DFT results

r2SCAN+rVV10 predicts that PtSeS [R-3m] has a bulk over shear modulus of 1.71, a longitudinal sound speed of 3.18 km/s, a transverse sound speed of 1.82 km/s, a mean sound speed of 2.02 km/s, a Debye temperature of 221 K and a minimum lattice thermal conductivity of 0.51 W/(m K). r2SCAN+U gives Magnéli phase Ti6O11 [P-1] a distance to the next valence band of its spin of 0.15 eV. DFT-HSE06 predicts that La₆SbAs₂P₃ [C2/m] has a calculated band gap with spin-orbit coupling of 0.00 eV. DFT-r2SCAN gives Ag₅AuSe₃ [P-1] a formation energy of -0.04 eV/atom. DFT-r2SCAN predicts that Au₅Sb [C2/m] has a reflectance (450 nm) of 61 %, a reflectance (550 nm) of 68 %, a reflectance (633 nm) of 69 % and a reflectance (650 nm) of 69 %. DFT-r2SCAN gives U₂PS [R-3m] a states at Fermi level with spin-orbit coupling of 0.52 per eV per atom. r2SCAN+U gives BiFeO₃ [R-3c] a field gradient Vzz (O) of 1.74 ×10²¹ V/m², a field gradient's asymmetry (O) of 0.46, a quadrupole coupling size (O) of 1.08 MHz and a highest NQR line (O) of 0.312 MHz. DFT-r2SCAN gives Hf₈CN₄ [R-3m] a bulk modulus of 205 GPa. r2SCAN+rVV10 predicts that SrMgBiF [P4/nmm] has a quadrupole coupling size (Mg) of 0.122 MHz, a highest NQR line (Mg) of 0.037 MHz, a field gradient Vzz (Bi) of 8.00 ×10²¹ V/m², a field gradient's asymmetry (Bi) of 0.00, a quadrupole coupling size (Bi) of 81.6 MHz and a highest NQR line (Bi) of 13.6 MHz. DFT-HSE06 predicts that Tl₃CaMn₂Cl₉ [P-3m1] has a sizes of the largest moments within atomic spheres (Mn) of 4.44 μB. DFT-r2SCAN gives Sc₂Se₃ [C2/c] a formation energy of -1.94 eV/atom. DFT-r2SCAN predicts that La₁₂Cr₅C₁₅ [P-62m] has a largest spin moment within a sphere of 0.47 μB. DFT-r2SCAN predicts that CaAuZn2Si [I4mm] has a mean Bader charge (Ca) of 1.44 e, a mean Bader charge (Au) of -1.28 e, a mean Bader charge (Zn) of 0.18 e and a mean Bader charge (Si) of -0.53 e. DFT-r2SCAN gives RbK2TcO4 [I-42m] a hole mass (in the ab plane) of 12 m_e and a hole mass (along c) of 7.0 m_e. r2SCAN+rVV10 gives Sr8CuN2 [C2/m] an elastic constant (C44) of 5.6 GPa, an elastic constant (C55) of 6.9 GPa, an elastic constant (C66) of 6.1 GPa, an elastic constant (C15) of 0.7 GPa, an elastic constant (C25) of 2.2 GPa and an elastic constant (C35) of 1.9 GPa. DFT-r2SCAN gives ZrInSn₂ [P4/mmm] an electrons per atom (filled shells, Zr 4d) of 3.2, a band centre from the Fermi level (filled shells, Zr 4d) of -1.70 eV, an electrons per atom (filled shells, In 5s) of 1.3, a band centre from the Fermi level (filled shells, In 5s) of -4.97 eV, an electrons per atom (filled shells, In 5p) of 1.8 and a band centre from the Fermi level (filled shells, In 5p) of -4.14 eV.